crystal & symmetry & case & theory & remark & result \\
\hline
Cd2Sn2AsP3 & C2 & - & r²SCAN+rVV10 & - & dω_max/dP 7.0 cm-1/GPa; −∂ln ν/∂ln V for the topmost phonon mode 1.34; lowest Grüneisen parameter among modes from 50 cm-1 upward -2.2; bulk modulus 65 GPa \\
C4H4CuN3O3 & Pnma & - & r²SCAN+rVV10 & without LO-TO splitting & ω_max(Γ) 3225 cm-1 \\
PtTiO4 & I41md & at 600 K & r2SCAN & - & phonon thermal conductivity (κ_ph) 6.6 W m⁻¹ K⁻¹; isotopically pure lattice thermal conductivity 6.6 W m⁻¹ K⁻¹; phonon thermal conductivity for a grain size of 100 nm 5.0 W m⁻¹ K⁻¹; lattice component of thermal diffusivity 1.9 mm²/s; C_V/V 3.53 MJ/(m³ K); heat-capacity-weighted relative anharmonic linewidth (% of phonon frequency) 3.5 \\
I2O5 & P21/c & - & r²SCAN+rVV10 & - & phonon cut-off frequency ν_max 843 cm-1; highest zone-centre LO frequency 843 cm-1; phonon band center 338 cm-1; Debye temperature from the mean phonon frequency 649 K; largest phonon band gap 53 cm-1; zero-point energy (ZPE) 62.9 meV atom⁻¹ \\